With r2SCAN, we obtain for B4 Co3 Ni1 (Pm) an incompressibility of 312 GPa.